Simulation summary

H2O2-induced Ti–N bond breaking without O–O dissociation at an oxidized titanium nitride surface in water (cluster model: Ti(OH)3-NH2), 3 further explicit waters, etchant at 1 mol/L, a path on which the metal first binds the new group by PBE0-D3(BJ)/SMD//B3LYP-D4 (remark: this method missed its lab check; includes the metal's uptake of water; the metal may hold too few waters) => reactant-complex free energy at 25 °C, referenced to the free reactants -1.4 kJ mol⁻¹, free energy of intermediate 1 (bond not yet cleaved, new ligand other than water bound to the metal) at 25 °C with respect to the separated reactants -1.0 kJ mol⁻¹, G_rel of the 2nd TS (2 H transfers, T = 25 °C, zero at isolated reactants) 19.0 kJ mol⁻¹, ΔG_TS4 relative to the sum of the isolated reactants (Ti-N scission, T = 25 °C) -8.8 kJ mol⁻¹
wet-chemical scission of the organosilicate low-k model compound Si(CH3)2(OH)–OSi(OH)3 at its Si–O bond by HF combined with HCl in aqueous medium, 3 further explicit waters, etchant at 1 mol/L, its parts already together, associative path by r2SCAN-D4/SMD//B3LYP-D4 (remark: this method missed its lab check) => reactant-complex free energy at 25 °C, referenced to the free reactants -3.2 kJ mol⁻¹, G(TS1) − ΣG(isolated reactants) at 25 °C (Si–F bond formation and 2 H transfers) 41.3 kJ mol⁻¹, Gibbs free energy of the intermediate (adduct) relative to the separated reactants at 25 °C 41.2 kJ mol⁻¹, ΔG‡ of TS2 (Si–O scission with 2 H transfers, 25 °C) measured from the separated reactants 50.9 kJ mol⁻¹, relative Gibbs energy of the post-reaction complex (25 °C, separated reactants as zero) -11.3 kJ mol⁻¹
reaction of H3PO4 with Si(GeH3)3–OH (model compound for SiGe) that cleaves the Si–O linkage in aqueous solution, 3 further explicit waters, etchant at 1 mol/L, direct path with no adduct by r2SCAN-D4/SMD//B3LYP-D4 (remark: this method missed its lab check) => reactant-complex free energy at 25 °C, referenced to the free reactants 19.0 kJ mol⁻¹, Gibbs energy of the transition state relative to the separated reactants (Si-O forming, Si-O breaking and H transfer, 25 °C) 70.1 kJ mol⁻¹, relative Gibbs energy of the post-reaction complex (25 °C, separated reactants as zero) 6.0 kJ mol⁻¹
aqueous oxidation of the Si-Si bond of SiH(OH)-SiH2 in the ring SiH(OH)(SiH2)5 (a cluster model of amorphous silicon) by H2O2, 3 further explicit waters, etchant at 1 mol/L, multistep oxidation by ωB97M-V/C-PCM//B3LYP-D4 (remark: this method missed its lab check) => reactant-complex free energy at 25 °C, referenced to the free reactants 21.4 kJ mol⁻¹, G(TS1) − ΣG(isolated reactants) at 25 °C (Si–O bond formation and 3 H transfers) 96.0 kJ mol⁻¹, Gibbs free energy of the intermediate (adduct) relative to the separated reactants at 25 °C 70.2 kJ mol⁻¹, TS2 free energy at 25 °C referenced to infinitely separated reactants (Si-O bond making, Si-Si and O-O bond breaking, 2 H transfers) 86.2 kJ mol⁻¹, relative Gibbs energy of the post-reaction complex (25 °C, separated reactants as zero) -500.1 kJ mol⁻¹
wet-etch cleavage of the Si-C bond of Si(OH)3-CF3 by HF2⁻ in water (cluster stand-in for an as-deposited or plasma-exposed low-k film), 3 further explicit waters, etchant at 1 mol/L, associative path by r2SCAN-D4/SMD//B3LYP-D4 (remark: this method missed its lab check) => reactant-complex free energy at 25 °C, referenced to the free reactants -6.1 kJ mol⁻¹, G_rel of the Si–F bond-forming, H-transfer transition state TS1 (25 °C, zero at separated reactants) 8.7 kJ mol⁻¹, Gibbs free energy of the intermediate (adduct) relative to the separated reactants at 25 °C -17.9 kJ mol⁻¹, ΔG(isolated reactants → transition state 2) for Si–C cleavage accompanied by H transfer at 25 °C 49.2 kJ mol⁻¹, relative Gibbs energy of the post-reaction complex (25 °C, separated reactants as zero) -120.1 kJ mol⁻¹